Simulation summary

layered lithium niobite was studied in hybrid DFT (HSE06), where its calculated largest Eg near the Fermi energy equals 2.443 eV and its calculated energy separation between the highest filled and lowest empty states equals 2.443 eV.
The (010) surface plane of LaCrS3 (lanthanum chromium sulfide) in Pnma, #62 (7.5 Å film) was studied in DFT (PBEsol), where its E_vac − EF equals 4.9 eV.
The (110) surface plane of intermetallic BaCaZn in P4/mmm, #123 (8.2 Å film) was studied in DFT (PBEsol) (remark: doubtful), where its mean density of states in a window of roughly ±0.2 eV centred on EF equals 1.065 states/eV per atom.
intermetallic LaPd2Hg2 in Fmmm, #69 was studied in hybrid DFT (HSE06), where its cell volume per atom equals 23 Å³ per atom.
LuYGe2O7 in C2, #5 was studied in DFT (r2SCAN), where its formation energy per atom equals -2.9 eV atom⁻¹.
Within DFT (r2SCAN), a neutral missing Ga atom (3-fold site) in intermetallic YGa6 in P4/nbm, #125 (28-atom cell) is found to have a mean density of states in a window of roughly ±0.4 eV centred on EF of 0.255 states/eV per atom.
Within SevenNet-l3i5 (machine-learned potential), Fe2Sn3Pb in Fmm2 is found to have a compression modulus of 74 GPa.
Within DFT (r2SCAN), a two-dimensional (2D) nanosheet of CoSeS in P3m1, #156 (2 layers) is found to have a mean density of states in a window of roughly ±0.2 eV centred on EF of 0.603 states/eV per atom.